First-principles data

Calculations on Nb on Ir's site in IrSi (space group Pnma) with PBEsol on r2SCAN geometries (remark: not checked against measurements) yield a dissolution energy of Nb with elemental bulk Nb and Ir as reference states of 0.84 eV. Calculations on a Co dopant on a Ru site in RuSi (space group Pm3̄m) with RPBE on r2SCAN geometries (remark: not checked against measurements; a structure wasn't relaxed in its final electronic state) yield a dissolution energy of Co with elemental bulk Co and Ru as reference states of 0.89 eV. Calculations on interstitial Be in Ti5Si3 (space group P63/mcm) with optB86b-vdW on r2SCAN geometries (remark: not checked against measurements) yield an E_sol(Be) vs. bulk Be of 0.69 eV. Calculations on Zr on Os's site in OsAl (space group Pm-3m) (rich limits set by the pure elements or spontaneous vacancies, ignoring other compounds) with PBEsol on r2SCAN geometries (remark: not checked against measurements) yield a dissolution energy of Zr from bulk Zr (Os-rich) of 0.17 eV and a dissolution energy of Zr from bulk Zr (Al-rich) of -0.54 eV. With RPBE on r2SCAN geometries, we obtain for Hf on Al's site in RuAl (space group Pm-3m) (rich limits set by the pure elements or spontaneous vacancies, ignoring other compounds) (remark: not checked against measurements) a dissolution energy of Hf from bulk Hf (Ru-rich) of -1.51 eV and a dissolution energy of Hf from bulk Hf (Al-rich) of -0.24 eV. Calculations on gallium interstitial in amorphous W₂C (relaxed from the largest voids, site-averaged) with RPBE on r2SCAN geometries (remark: not checked against measurements; a learned potential made the glass; an estimate, as the glass settled further at some sites) yield an E_sol vs. bulk Ga of 1.13 eV. With HSE06 on r2SCAN geometries, we obtain for magnesium interstitial in amorphous Na₂Si₂O₅ (q = 0, average of the lowest-energy sites of the cells) (remark: not checked against measurements; a learned potential made the glass) a solution energy relative to an isolated Mg atom of -1.44 eV. With DFT (r2SCAN), we obtain for a Cu dopant on an Al site in ScAl (space group Pm3̄m) (remark: not checked against measurements) a dissolution energy of Cu with elemental bulk Cu and Al as reference states of 0.40 eV. Calculations on a single Sn interstitial in silicon-rich amorphous SiN:H with 13% H content (charge state q = +2, electron chemical potential at midgap, average over the cells' most stable sites) with r2SCAN+rVV10 on r2SCAN geometries (remark: not checked against measurements; the glass is a bond-switching model) yield an E_sol vs. bulk Sn of 2.93 eV and a solution energy relative to an isolated Sn atom of -0.45 eV. With optB86b-vdW on r2SCAN geometries, we obtain for Ca on Ti's site in TiSi2 (space group Fddd) (remark: not checked against measurements) a dissolution energy of Ca with elemental bulk Ca and Ti as reference states of 3.26 eV. With r2SCAN+rVV10 on r2SCAN geometries, we obtain for tantalum interstitial in amorphous Si₂N₂O (charge state q = +2, electron chemical potential at midgap, average over the cells' most stable sites) (remark: not checked against measurements; a learned potential made the glass; the guest binds to a flaw of the glass in some cells) an E_sol vs. bulk Ta of 2.85 eV and a solution energy relative to an isolated Ta atom of -5.45 eV. With HSE06 on r2SCAN geometries, we obtain for iridium interstitial in amorphous Ta₃N₅ (charge state q = -1, electron chemical potential at midgap, average over the cells' most stable sites) (remark: not checked against measurements; a learned potential made the glass; charge or spin leaves the guest in some cells) a solution energy relative to an isolated Ir atom of -5.05 eV. Calculations on nickel interstitial in amorphous Si₂N₂O (charge state q = +2, electron chemical potential at midgap, average over the cells' most stable sites) with HSE06 on r2SCAN geometries (remark: not checked against measurements; a learned potential made the glass; the guest binds to a flaw of the glass in some cells) yield a solution energy relative to an isolated Ni atom of -0.82 eV. Calculations on antimony interstitial in amorphous La₂O₃ (charge state q = +1, electron chemical potential at midgap, average over the cells' most stable sites) with PBEsol on r2SCAN geometries (remark: not checked against measurements; a learned potential made the glass; the glass settled further in some cells; this method may prefer other sites) yield an E_sol vs. bulk Sb of 0.02 eV and a solution energy relative to an isolated Sb atom of -3.08 eV. Calculations on Cl trapped at a vacancy in Fe (space group Im-3m) (ferromagnetic, Cl next to 14 Fe, including the vacancy's formation, Cl taken from Cl2 gas) with r2SCAN on rescaled RPBE geometries (remark: not checked against measurements; this functional tends to overestimate metals' moments) yield a dissolution energy neglecting zero-point vibrations of 1.57 eV and a heat of solution with the ZPE correction calculated in RPBE of 1.56 eV. Calculations on a Pt dopant on a Ti site in Ti₂CN (space group I4₁/amd) (ordered phase of the alloy) with optB86b-vdW on r2SCAN geometries (remark: not checked against measurements) yield a dissolution energy of Pt with elemental bulk Pt and Ti as reference states of 6.50 eV.